Computed values

We ran r²SCAN+rVV10 on vanadium disulfide in R-3m and found that its EFG tensor eigenvalue V$_{zz}$ for V is -5.30 ×10²¹ V/m², its EFG asymmetry parameter η at the V site is 0.00, its absolute value of the nuclear quadrupole coupling constant of vanadium is 6.66 MHz, its highest V NQR frequency is 1.43 MHz, its EFG tensor eigenvalue V$_{zz}$ for S is -4.23 ×10²¹ V/m² and its EFG asymmetry parameter η at the S site is 0.00.
When La$_{2}$Pd$_{5}$Zn$_{2}$ intermetallic in P4/mmm is calculated with r2SCAN, the reflection dip wavelength λ$_{dip}$ is 570 nm and the reflectivity at the dip is 43 %.
When NbMnB$_{4}$ (niobium manganese boride) in P6/mmm is calculated with r2SCAN, the absorption cross section per unit volume of a small sphere in water from 400 to 700 nm is 16 μm²/μm³ and the absorption cross section per unit volume of a small sphere in water from 700 to 1350 nm is 5.9 μm²/μm³.
When the 237Np Mössbauer effect in CdRhNpO$_{6}$ (cadmium rhodium neptunium oxide) in P-31c is calculated with r2SCAN, the δ$_{IS}$ (Np, rel. to NpAl$_{2}$) is -59 mm/s.